Simulation summary

Calculations on VSe2 (space group P-6m2) with rVV10 yield a volume of 21 Å³/atom.
With BEEF-vdW, we obtain for Fe6ZnGe (space group P4/mmm) a density of states within about 0.4 eV of the Fermi level of 0.631 states/eV per atom, a spin polarisation near the Fermi level of -35.19 % and a largest spin moment on one atom of 2.468 μB.